1. Ti at the Si site near the interface of HfO2/SiO2 on Si0.75Ge0.25(001) pseudomorphic to Si, 3.2 Å into the Si0.75Ge0.25 from interface 1, the upper (001) face of Si0.75Ge0.25 against SiO2: TASK (remark: one site in one model; shallow levels aren't counted) stable charge state q at EF = EV (Si0.75Ge0.25) 0.00 e, stable charge state at the CBM of Si0.75Ge0.25 -1 e